When cubic Ni3CuAl4 (Im-3m) is calculated with hybrid DFT (HSE06), the density of states within about 0.4 eV of the Fermi energy is 0.251 states/eV per atom.
When a tetragonal Pd7BiTe2(1 0 0) slab (I4/mmm) (8.7-Å-thick slab) is calculated with DFT (PBEsol), the γ_surf is 0.51 J/m².
When orthorhombic Au2InSn (Pmmn) is calculated with r2SCAN+SOC (remark: doubtful: it includes the strain energy of another functional's geometry), the ΔEf is -0.23 eV/atom.
We ran DFT (r2SCAN) on tetragonal K2NiCl5 (I4mm) and found that its isotropic shear modulus μ (Hill approximation) is 6.07 GPa, its Hill-averaged Young's modulus is 16.19 GPa, its elastic stiffness constant C11 is 26.04 GPa, its elastic stiffness constant C12 is 11.54 GPa, its elastic stiffness constant C13 is 13.07 GPa and its elastic stiffness constant C33 is 20.40 GPa.
When rhombohedral Al9Ni4Pt2 (R3) is calculated with GAM, the mean atomic volume is 14.6 Å³/atom.
When Rb substituting for Ba in BaSnO3 (Imma) (1 in 6) is calculated with hybrid DFT (HSE06) (remark: doubtful: it includes the strain energy of another functional's geometry), the substitution energy is 5.84 eV.
When Te substituting for Sb in Ga4P3Sb (P1) (1 in 4) is calculated with DFT (r2SCAN), the substitution energy is 0.59 eV.
We ran TM on an orthorhombic AgIn2SbTe2(1 1 0) slab (Cmc21) (13.7-Å-thick slab) (remark: doubtful: it includes the strain energy of another functional's geometry) and found that its γ_surf is 0.25 J/m².
When trigonal Ti6Bi2N (P-3m1) is calculated with PET-OMAD-S (machine-learned potential), the frequency of the lowest Γ-point optical mode (negative values denote imaginary frequencies) is 83.14 cm^-1.
When monoclinic In3GaSe4 (Pm) is calculated with DFT-LDA (remark: doubtful: the gap is so narrow that the bands may be inverted), the CBM effective mass is 0.06 m₀.
We ran hybrid DFT (HSE06) on hexagonal Hf6InPb (P-6m2) (remark: doubtful: it includes the strain energy of another functional's geometry) and found that its ΔEf is -0.10 eV/atom.
When niobium at the tungsten position in cubic WN2 (Fd-3m) (1/8 substitution) is calculated with DFT (r2SCAN) (remark: doubtful), the total magnetization of the cell is 0.184 μB and the maximum spin magnetic moment on a single atom is 0.019 μB.